tetragonal spinel LiNbO4Zn, biaxial ε∥ = +1%, (100) plane
functional: PBE0@PBE
theoretical minimum direct band gap: 5.736 eV

CMoNTi2W [Imm2], biaxial ε∥ = +1.5%, (001) plane
functional: PBE
first-shell C bond distance (max.): 2.171 Å
out-of-plane strain ε⊥ for the (001) orientation: -1.595 %

ordered Ta0.25Nb0.75P [C2], [100] axis strained uniaxially by -1%
functional: LDA
average volume per atom: 15.2 Å3/atom

B2 CoFe [Pm-3m]
functional: PBE
total magnetic moment per atom: 2.25 Bohr magnetons per atom
expt.: saturation moment per atom = 2.35 μB (CsCl type (B2), atomically ordered)

Ni7Pd [Fm-3m]
functional: PBE
average volume per atom: 11.5 Å3/atom

ordered InSe0.5S0.5 [P-6m2]
functional: optB88-vdW
theoretical minimum direct band gap: 0.408 eV

Ta3Si5C8 [P-4]
functional: PET-OMAD-S (machine-learned potential)
enthalpy of formation: 0.08 eV per atom

pyrite-type CdS2, [111] axis strained uniaxially by +2%
functional: optB88-vdW
strain energy Es: 1.766 meV atom⁻¹
σ_uniaxial (tensile > 0): 1.315 GPa

AlLaS8Ta2 [C2]
functional: mBJ
electron effective mass m*: 1.45 m_e

MoO6Re [P4/mmm]
functional: PBE
average volume per atom: 13.7 Å3/atom

wurtzite MnO, (11-20)-layered antiferromagnetic order
functional: PBEsol
density: 4.892 g/cm3
average nearest-neighbor distance ⟨dNN⟩: 1.980 Å
expt.: MnO (manganosite, Fm-3m): density = 5.364 g/cm³ (printed as specific gravity)

Ga2Al2GeO8 [C2/m]
functional: r2SCAN
average volume per atom: 10.5 Å3/atom